First-principles data

Formula	Space group	Functional	ΔE$_{mix}$ vs. P31m Ca$_3$Ag$_3$P$_2$As and P31m Ca$_3$Ag$_3$Sb$_2$As [meV/atom]
Ca$_3$Ag$_3$SbPAs	P-6, hexagonal	WC	11.34